- OH-terminated amorphous SiO2 (4.1 OH nm⁻²), ZrCl4 adsorbed on a full inhibitor layer of (dimethylamino)trimethylsilane (bound by SiMe3(NMe2) + H* → SiC3H9* + C2H7N; 2.8 per nm²), less one molecule per cell,, supercell area of 1.45 nm²: r2SCAN+rVV10 (remark: one patch of a glass that a learned potential made; the slab has a lower form) shortest zirconium–oxygen distance, from the molecule to the surface 2.39 Å, precursor Zr height above the top non-hydrogen atom of the undisturbed layer -0.4 Å, Q_Bader(adsorbate) -0.05 e
- OH-terminated amorphous HfO2 (6.7 OH nm⁻²), (cyclopentadienyl)tris(dimethylamido)zirconium adsorbed, supercell area of 1.19 nm²: r2SCAN+rVV10 (remark: includes a rearrangement of the surface; one patch of a glass that a learned potential made) shortest zirconium–oxygen distance, from the molecule to the surface 2.15 Å, shortest nitrogen–hafnium distance, from the molecule to the surface 2.33 Å, maximum fractional increase in the molecule's Zr-N bond length upon adsorption 14 %, Q_Bader(adsorbate) 0.02 e